{"compound": "diamond cubic silicon", "space_group": "Fd3̄m", "system": "boron-carbon pair (B_Si–Cᵢ), spin magnetic moments of 0 and 1 μB in charge states +1 and 0, respectively", "method": "HISS", "remark": "one vibration describes it poorly; such barriers missed their lab check, and real ones can be far lower", "classical capture barrier from the configuration-coordinate curves (hole capture at charge 0) [eV]": 0.00}
{"compound": "wurtzite zinc(II) oxide", "space_group": "P6₃mc", "system": "nitrogen-hydrogen pair (N_O–Hᵢ), spin magnetic moments of 1 and 0 μB in charge states +3 and +2, respectively", "method": "HSE06 hybrid DFT", "remark": "one charge is never the lowest (negative U); the pair isn't bound at some charges; such barriers missed their lab check, and real ones can be far lower", "classical capture barrier from the configuration-coordinate curves (electron capture at charge +3) [eV]": 0.16, "Marcus capture barrier (electron capture at charge +3) [eV]": 0.21, "classical capture barrier from the configuration-coordinate curves (hole capture at charge +2) [eV]": 0.18, "Marcus capture barrier (hole capture at charge +2) [eV]": 0.17}
{"compound": "alpha-aluminum oxide", "space_group": "R3̄c", "system": "carbon-hydrogen pair (C_O–Hᵢ), spin magnetic moments of 1 and 0 μB in charge states 0 and -1, respectively", "method": "r2SCAN meta-GGA", "remark": "such barriers missed their lab check, and real ones can be far lower", "classical capture barrier from the configuration-coordinate curves (electron capture at charge 0) [eV]": 1.44, "Marcus capture barrier (electron capture at charge 0) [eV]": 1.21, "classical capture barrier from the configuration-coordinate curves (hole capture at charge -1) [eV]": 0.72, "Marcus capture barrier (hole capture at charge -1) [eV]": 0.34}
{"compound": "rutile TiO2", "space_group": "P42/mnm", "system": "Au on Ti's site, net spin 1 μB at charge 0 and 0 μB at charge -1, in a metastable form at charge 0 and -1", "method": "HSE06 hybrid DFT", "remark": "one charge is never the lowest (negative U); depends on the cell's size; a lower state was found; from an extrapolated curve; such barriers missed their lab check, and real ones can be far lower", "classical capture barrier from the configuration-coordinate curves (electron capture at charge 0) [eV]": 0.20}
{"compound": "4H-silicon carbide", "space_group": "P6₃mc", "system": "vacancy-hydrogen pair (V_Si–Hᵢ), Si(k) site, total magnetization 1 μ_B (q = -2) and 0 μ_B (q = -3)", "method": "HISS", "remark": "such barriers missed their lab check, and real ones can be far lower", "classical capture barrier from the configuration-coordinate curves (electron capture at charge -2) [eV]": 0.02, "Marcus capture barrier (electron capture at charge -2) [eV]": 0.03}
{"compound": "HfSiO4", "space_group": "I41/amd", "system": "Y on Hf's site, net spin 1 μB at charge 0 and 0 μB at charge -1", "method": "HSE06 hybrid DFT", "remark": "the carrier changes its orbital on the way; depends on the cell's size; from an extrapolated curve; such barriers missed their lab check, and real ones can be far lower", "classical capture barrier from the configuration-coordinate curves (hole capture at charge -1) [eV]": 0.15}
{"compound": "zircon-type ZrSiO₄", "system": "lanthanum-for-zirconium substitution (LaZr), spin magnetic moments of 1 and 0 μB in charge states 0 and -1, respectively", "method": "DD-r2SCAN", "remark": "the carrier changes its orbital on the way; from an extrapolated curve; such barriers missed their lab check, and real ones can be far lower", "classical capture barrier from the configuration-coordinate curves (hole capture at charge -1) [eV]": 0.02}
{"compound": "Cu₂O (copper(I) oxide)", "space_group": "Pn3̄m", "system": "hydrogen at an interstitial site (Hᵢ), spin state with total moment 0 μB for defect charge +1 and 1 μB for defect charge 0, metastable form of the defect at charge 0", "method": "HSE06 hybrid DFT", "remark": "one vibration describes it poorly; such barriers missed their lab check, and real ones can be far lower", "classical capture barrier from the configuration-coordinate curves (hole capture at charge 0) [eV]": 1.28}
{"compound": "zinc-blende gallium(III) arsenide", "space_group": "F4̄3m", "system": "boron-vacancy pair (BGa–VAs), spin magnetic moments of 0 and 1 μB in charge states +3 and +2, respectively", "method": "HISS", "remark": "one charge is never the lowest (negative U); such barriers missed their lab check, and real ones can be far lower", "classical capture barrier from the configuration-coordinate curves (hole capture at charge +2) [eV]": 0.00}
{"compound": "HfZrO₄ (HZO)", "space_group": "Pc", "system": "lanthanum-for-hafnium substitution (LaHf), spin magnetic moments of 3 and 2 μB in charge states +2 and +1, respectively", "method": "r2SCAN meta-GGA", "remark": "the same atoms are lower as another defect; the spin is unsure; one charge would lose its carrier to a band; the host also self-traps holes; from an extrapolated curve; such barriers missed their lab check, and real ones can be far lower", "classical capture barrier from the configuration-coordinate curves (hole capture at charge +1) [eV]": 0.32, "Marcus capture barrier (hole capture at charge +1) [eV]": 0.33}
{"compound": "bixbyite In2O3", "space_group": "Ia-3", "system": "N on O's site next to interstitial H, net spin 1 μB at charge +3 and 0 μB at charge +2, in a metastable form at charge +2", "method": "DD-r2SCAN", "remark": "it has rearranged away from the named sites; one charge is never the lowest (negative U); the pair isn't bound at some charges; from an extrapolated curve; such barriers missed their lab check, and real ones can be far lower", "classical capture barrier from the configuration-coordinate curves (electron capture at charge +3) [eV]": 0.00}
{"compound": "rhombohedral perovskite LAO", "system": "magnesium-for-aluminum substitution (MgAl), spin magnetic moments of 1 and 0 μB in charge states 0 and -1, respectively", "method": "HSE06 hybrid DFT", "remark": "such barriers missed their lab check, and real ones can be far lower", "classical capture barrier from the configuration-coordinate curves (electron capture at charge 0) [eV]": 1.72}